DFT results

| Formula | System | Theory | Remark | Result |
|---|---|---|---|---|
| (Be, Hf) co-doped layered hexagonal AlN with 12.5% Be and 12.5% Hf on the cation sites, layers held flat | σ = 0, single SQS configuration, Al₃₆Be₆Hf₆N₄₈ | DFT (LDA) | not checked against measurements | ΔE relative to wurtzite 134.2 meV per formula unit |
| oxygen vacancy with an added hydrogen atom near the interface of monoclinic HfO₂(001) deposited on amorphous SiO₂ | at a depth of 0.5 Å in monoclinic HfO₂ from interface 2 | DFT-r2SCAN | one site in one model; includes a wider rearrangement of the stack; not checked against measurements | passivation reaction energy (negative if exothermic) exchanging atoms with H2 molecules (Fermi level at mid-gap of monoclinic HfO2) -1.01 eV |
| SiClCH₃ on (131)-oriented C54 TiSi₂ with a mixed Si/Ti terminating layer (crystal axes chosen so that a < b < c) | - | rev-vdW-DF2 | this method missed its lab check | formation energy referenced to gas-phase CH₄, SiH₄, HCl and H₂ -1.83 eV |
| free-standing (0001) film of 6 cation layers cut from hexagonal (P-3m1) La₂O₃ | 1 lutetium in place of lanthanum per 53 Å² cell, second cation layer, clean surfaces, 2×2, Miller indices from a 3.9×3.9×6.1 Å cell | PBEsol on r²SCAN+rVV10 geometries | not checked against measurements | solution energy (taking up bixbyite Lu2O3 and giving off hexagonal La2O3) 0.455 eV per Lu; change in the vacuum level difference across the slab relative to the undoped slab (surface closer to the dopants minus surface farther away) 0.05 eV |